Simulation summary

According to r2SCAN+rVV10, Cd4HgTe5 (R3m, rhombohedral) has a volumetric mass density of 6.18 g/cc, an energy relative to competing phases of 2 meV per atom and an atomisation energy per atom of 2.30 eV per atom.
According to DFT-PBEsol, γ-Nb4N3 (I4/mmm) has a volumetric mass density of 8.41 g/cc, an energy relative to competing phases of 48 meV per atom and a density of states at the Fermi level of 0.40 per eV per atom. As measured, NbN0.75 (alloy, γ, I4/mmm) has a density of 8.32 g/cm³ (pycnometric).
At the r2SCAN+U level, Cs2Mo3O10 (C2/c) shows a volumetric mass density of 4.04 g/cc and an energy relative to competing phases of -9 meV per atom.
According to DFT-r2SCAN, CaMn6GaGe5 (P-6m2) has a volumetric mass density of 6.52 g/cc, an energy relative to competing phases of 69 meV per atom, an atomisation energy per atom of 3.60 eV per atom and a density of states at the Fermi level of 0.42 per eV per atom.